## (041)-oriented In2 Ir1 Sr1 surface (Cmcm)
r2SCAN meta-GGA results
surface energy σ: 0.88 J/m2

## As2 Dy2 Ni1 (P6_3/mmc)
r2SCAN meta-GGA results
density: 8.67 g/cc
E_hull (compound itself excluded from the hull): 27 meV per atom
Fermi-level density of states: 0.23 per eV per atom

## NaSmS2 (R-3m)
r2SCAN meta-GGA results
remark: 4f moments left out
net magnetic moment μ: 0.00 μB per atom

## Sr4IrO6 (R-3c), (12-32) surface
r2SCAN meta-GGA results
surface energy σ: 1.13 J/m2

## S2 Y1 (C2/m)
r2SCAN meta-GGA results
density: 3.69 g/cc
E_hull (compound itself excluded from the hull): 3 meV per atom
cohesive energy: 5.34 eV atom⁻¹
measured: S2 Y1 (phase not stated): density = 4.35 g/cm³ (x-ray)

## Dy2V2O7 (Fd-3m)
r2SCAN meta-GGA results
remark: 4f moments left out
largest atom-resolved magnetic moment: 0.84 μ_B
volume magnetization μ0M: 0.19 T
absolute DOS spin polarization at EF: 100 %
min(E_non-FM) − EFM: 10 meV per magnetic atom

## Ag1 In1 Mg2 Se4 (Pmn2_1)
r²SCAN+rVV10 results
bulk elastic modulus: 52 GPa

## MoAlSi (I4mm)
G0W0 from r²SCAN results
G0W0 electron lifetime at 2 eV: 11.6 fs
electron IMFP at 2 eV (G0W0): 5.8 nm
electron IMFP at 5 eV (G0W0): 1.4 nm
G0W0 hole lifetime at 2 eV: 2.9 fs
hole λ_inel (2 eV, G₀W₀): 1.2 nm

## Al4 Ga2 O9 (P-3c1)
r²SCANh results
formation energy: -2.92 eV atom⁻¹

## In2 O6 Te1 (P321)
r2SCAN meta-GGA results
formation energy: -1.58 eV atom⁻¹

## Mg3Hg2Se5 (I-4m2)
r2SCAN meta-GGA results
bulk elastic modulus: 50 GPa

## Sm3TiSb5 (P63/mcm)
GGA-PBEsol results
density: 8.16 g/cc
E_hull (compound itself excluded from the hull): 7 meV per atom
Fermi-level density of states: 0.34 per eV per atom

## Hf3 N4 Sc1 (Pm-3m), compare: mixture
RPBE results
V_RPBE: 11.86 Å3/atom
RPBE formation energy: -1.578 eV atom⁻¹

## Al (Fm-3m)
isotropic Eliashberg theory in r²SCAN results
isotropic Eliashberg Tc: 0.3 K
measured: superconducting temperature = 1.175 K (pure bulk)

## Y6WO12 (R-3)
r2SCAN meta-GGA results
clamped-ion permittivity ε∞ computed with the r2SCAN functional: 4.22

## Tl2SnO3 (Pnma)
r²SCANh results
net magnetic moment μ: 0.00 μB per atom